Formula, Symmetry, Theory, Result
Sr2MgIr3Ga4, "P-4m2, No. 115", r2SCAN meta-GGA, interband contribution to ε_2 at 0.5 eV 95; interband contribution to ε_2 at 0.75 eV 61; interband contribution to ε_2 at 1 eV 36; interband contribution to ε_2 at 1.25 eV 25; interband contribution to ε_2 at 1.5 eV 24; interband contribution to ε_2 at 2 eV 17
BaMg2O3, "Immm, No. 71", r2SCAN meta-GGA, m*_DOS (electrons) 0.60 m0; effective density of states in the conduction band at 300 K 1.2e+19 cm⁻³; spacing of the two lowest CBs 2.13 eV; effective hole mass 1.2 m0; valence-band density-of-states effective mass 1.3 m0; valence band effective density of states N_v at 300 K 3.7e+19 cm⁻³
Rb2K3S3, I4/m, r2SCAN+rVV10, calculated band gap E_g 1.84 eV
Ba4AgSe3, "Pmmm, No. 47", r2SCAN+rVV10, maximum ρλ over the transport axes 67.9 ×10⁻¹⁶ Ω m²; transport spin polarization P_t 22 %
K2ScPaSe4, P2/m, r2SCAN+rVV10, net magnetic moment μ 0.00 Bohr magnetons per atom
AuTi4N3, "P6_3/mmc, No. 194", HSE06 hybrid DFT, calculated SOC-corrected band gap 0.00 eV
CrMn5Co2, "I4/mmm, No. 139", r2SCAN meta-GGA, volume per atom 12.8 Å³ per atom
Ba2GeSi3, "Fmmm, No. 69", r2SCAN meta-GGA, interband contribution to ε_2 at 3 eV 7.7; interband contribution to ε_2 at 5 eV 7.3